DFT results

[ωB97M-V without VV10//ωB97X-D3(BJ)] gaseous MgCp2(OH2), name: aquabis(cyclopentadienyl)magnesium (remark: not checked against measurements): mean static electronic polarizability = 19.5 Å³
[LAK ΔSCF on r2SCAN geometries] non-crystalline Ga-Zn oxide of metal composition Ga:Zn = 1:5, Ga atom (neighbours O at 1.84, 1.85 and 1.87 Å; H at 1.62 Å; nearest metal Zn at 2.95 Å; 1.62 Å from the defect) at an O vacancy holding two H (charge 0; as two H on metals; the missing O was bonded to 2 Ga and 1 Zn; nearest metals Ga at 1.8 Å, Zn at 2.0 Å, Ga at 2.8 Å, Zn at 3.2 Å and Zn at 3.3 Å) (remark: not checked against measurements; a learned potential made the glass; includes a lasting rearrangement of the glass): core-level Ga 2p binding-energy shift (relative to its element's mean in the defect-free film) = 0.42 eV